Calculated properties

HSE06 ΔSCF on r²SCAN+rVV10 geometries run on bare Si(100) in the p(2×2) buckled-dimer reconstruction, C atom (bonded to H, N and C, and to Si of the surface; one of 2 alike) of intact adsorbed pyrrole, adsorbate coverage of 0.85 per nm² (remark: not checked against measurements) finished: core-level C 1s binding-energy shift (relative to C bonded to H, N and C in gaseous pyrrole) = -0.97 eV
HSE06-D3//r²SCAN+rVV10 run on acetic acid adsorbed on amorphous SiO2 with 4.1 OH per nm², coverage 0.69 per nm², intact (remark: the same calculation in r2SCAN+rVV10 missed its lab check; one small patch, and a learned potential made the glass; the surface is metastable, as it has a lower form) finished: adsorption energy (negative if bound) = -1.12 eV